Simulation summary

Crystal & Space group & Theory & Result \\
\hline
TiRbCs2F6 & P-1 & r2SCAN+U & saturation magnetization 0.058 T \\
Ba2La2NiTe2O12 & R-3 & r2SCAN+U & atomic volume 14 A^3/atom \\
LaRh$_2$Ge$_2$ & #129 & DFT (r2SCAN) & EFG tensor eigenvalue V$_{zz}$ for La 3.17 ×10²¹ V/m²; La-site field-gradient asymmetry parameter 0.00; size of the La NMR quadrupolar coupling C$_Q$ 15.8 MHz; highest La NQR frequency 3.39 MHz \\
BiScSbO6 & P-31c & DFT (r2SCAN) & dip position in the reflection spectrum 400 nm; dip reflectance 9 % \\
Mg3TaIr4 & P4/mmm & DFT (r2SCAN) & density of states at the Fermi energy 0.22 per eV per atom \\
Mg$_6$CoIn$_2$ & #189 & DFT (r2SCAN) & orbital-resolved DOS at E$_F$ for Co 3d (eV⁻¹ per Co atom) 0.86; orbital-resolved DOS at E$_F$ for In 5s (eV⁻¹ per In atom) 0.055; orbital-resolved DOS at E$_F$ for In 5p (eV⁻¹ per In atom) 0.61 \\
K(NH$_3$)$_2$Cl & #15 & r2SCAN+rVV10 & effective mass of electrons 0.48 mₑ \\
TbCr$_6$Ge$_6$ & #38 & DFT (r2SCAN) & E$_{form}$ -0.2 eV/atom \\
Sr$_4$Fe$_3$WO$_{12}$ & #123 & r2SCAN+U & magnetization M 0.2 μB per atom \\
Ba4Nd2Cd3Se10 & Cmc21 & r2SCAN+rVV10 shifted to the HSE06 gap & n$_a$(589 nm) 2.72; index of refraction for b-polarized light (589 nm) 2.66; n$_c$(589 nm) 2.69 \\
BaAg4Ge & Cmcm & DFT (r2SCAN) & size of the Ge NMR quadrupolar coupling C$_Q$ 22.5 MHz; highest Ge NQR frequency 3.72 MHz \\
YVFe$_4$ & #216 & DFT (r2SCAN) & ω$_p$ 3.51 eV; root-mean-square Fermi velocity 3.13 ×10⁵ m/s; interconnect figure of merit ρλ 14.5 ×10⁻¹⁶ Ω m²; transport spin polarization 29 % \\
HfZr$_4$Ag & #123 & DFT (r2SCAN) & spectral width of the hyperbolic regime 0.00 eV; mean imaginary part of the interband dielectric function from 800 to 2500 nm 47 \\
C2H9BKN & P21/c & r2SCAN+rVV10 shifted to the HSE06 gap & refractive index n (λ → ∞) 1.56; electronic dielectric constant 2.44; refractive index at 589 nm 1.58; static electronic birefringence 0.023; Δn at 589 nm 0.027; Abbe coefficient 47 \\
Na7U5Si4O24 & P-1 & r2SCAN+U & saturation magnetization 0.021 T \\
LaMoO$_4$F & #12 & DFT (r2SCAN) & electron DOS mass m$_{de}$ 1.6 mₑ; 300 K effective density of conduction-band states N$_C$ 5.1e+19 per cm³; energy separation to the next conduction band 0.25 eV; hole effective mass 22 mₑ; m*$_{DOS}$,h 15 mₑ; effective density of states in the valence band at 300 K 1.5e+21 per cm³ \\